Q: What does r²SCAN give for Sc6GeSb2Se3 (C2/m)?
A: The enthalpy of formation is -1.45 eV/atom.

Q: What does r²SCAN give for Rh2AgB (R-3m)?
A: The enthalpy of formation is -0.15 eV/atom.